crystal	space group	system	functional	remark	result
HgCdMg2Se4	I-42m	Te-for-Se substitution, 1 in 16	DFT-HSE06	-	calculated maximum gap around the Fermi energy 1.807 eV; calculated occupied-unoccupied gap 1.807 eV
In8P3As2Sb3	Cm	neutral In vacancy (site 3 of 8), 48-atom cell	DFT-PBEsol	doubtful: the moment doesn't fit the electron count, so bands are partly filled on this k-mesh	net spin magnetic moment per cell 0.556 Bohr magnetons; highest spin moment of any atom 0.092 Bohr magnetons
Nb3V8Al	P3m1	Ti substituting for V (site 2 of 4), 1 in 24	DFT-r2SCAN	-	substitutional energy 0.37 eV
CrWB2	I41md	-	MS1	-	DOS within ~0.4 eV of E_F 0.420 states/eV per atom
Ga3Al5Cd6Pt2Sr4	Fmm2	-	DFT-PBEsol	doubtful	E_mix (ref. Sr2PtCd3Ga4 and Sr2PtCd3Al4, both P-4m2) -4.236 meV per atom
hexagonal ZrP	P63/mmc	Sc substituting for Zr, 25% Sc	DFT-PBEsol	-	DOS within ~0.4 eV of E_F 0.343 states/eV per atom
Mn2YB2	I4/mmm	(100) face, 6.9 Å film	DFT-r2SCAN	doubtful: it includes the strain energy of another functional's geometry	surface energy per unit area 1.98 J m-2
ZnCo2Zr	P4/mmm	Mg-for-Zn substitution, 1 in 8	PET-OMAD-S (machine-learned potential)	-	substitutional energy 0.55 eV
Pd12TiLa3	P4/mmm	neutral Pd vacancy (site 1 of 5), 32-atom cell, from the pure elements	r²SCAN+SOC	doubtful: it includes the strain energy of another functional's geometry	E_f 1.34 eV
Li2La4AgAuO4Se4	I-42m	-	vdW-DF3-opt2	-	hole conductivity effective mass (directional harmonic mean) 0.510 m_0
CdSrAsI	R-3m	nanosheet, 1 layer	DFT-r2SCAN	doubtful: it includes the strain energy of another functional's geometry	formation energy from the elements -1.26 eV per atom
silver aluminum telluride	I-42d	vanadium-for-Ag substitution, 1 in 8	DFT-r2SCAN	-	substitutional energy 1.05 eV
PtLaI	-	Te-for-I substitution in a sheet, 1 in 8	r²SCAN+D3(BJ)	-	net spin magnetic moment per cell 0.991 Bohr magnetons; highest spin moment of any atom 0.087 Bohr magnetons
Cs2AgAs	Cmcm	-	DFT-HSE06	doubtful: the result may have an error that comes from the set-up or the analysis	Hill Young's modulus E_H 15.95 GPa
FeGa	R-3m	Si substituting for Ga (site 1 of 3), 1 in 13	PET-OMat-S (machine-learned potential)	-	substitutional energy -0.82 eV
Pd6Sb2P	P-62m	-	DFT-r2SCAN	-	formation energy from the elements -0.42 eV per atom